Within DFT (PBE), a two-dimensional (2D) nanosheet of InS in #194 (2-layer slab) is found to have an ionization potential (IP) of 5.9 eV.
The (11-20) surface of KLuF4 in R-3m (5.9 Å film) was studied in HSE06 hybrid DFT, where its ionization potential (IP) equals 9.9 eV.
A two-dimensional (2D) nanosheet of SnO in #31 (1-layer slab) was studied in DFT-LDA, where its ionization potential (IP) equals 5.7 eV. As measured, SnO (P4/nmm) has an ionisation energy of 4.65 eV (film, p-type, measured in air, photoelectron spectroscopy in air).
Within revTPSS, a two-dimensional (2D) nanosheet of W2MoTe3SSe2 (remark: doubtful) is found to have an ionization potential (IP) of 4.8 eV.
Within HSE06@PBE, the (010) face of GaAlO3 in #9 (8.4 Å slab) is found to have an ionization potential (IP) of 8.5 eV.
The (100) face of TeSe in #5 (22.3 Å slab) was studied in DFT (PBEsol), where its ionization potential (IP) equals 5.1 eV.
The (001) face of rock-salt ScN (9.0 Å slab) was studied in DFT (PBE), where its ionization potential (IP) equals 3.5 eV.
Within HSE06@PBE, a two-dimensional (2D) nanosheet of SnPtS2Se2 in #12 (3-layer slab) is found to have an ionization potential (IP) of 5.8 eV.
Within PBE+D4, the (11-20) face of Al5P2As3 in #160 (4.0 Å slab) is found to have an ionization potential (IP) of 5.8 eV.
Within HSE06@PBE, the (11-20) face of Cd2SeTe in #156 (6.7 Å slab) is found to have an ionization potential (IP) of 6.1 eV.
The (11-20) face of InGaAsSb in #156 (8.6 Å slab) was studied in r2SCAN meta-GGA, where its ionization potential (IP) equals 5.1 eV.
The (10-10) face of MgTe in #186 (11.8 Å slab) was studied in DFT (PBEsol), where its ionization potential (IP) equals 5.7 eV.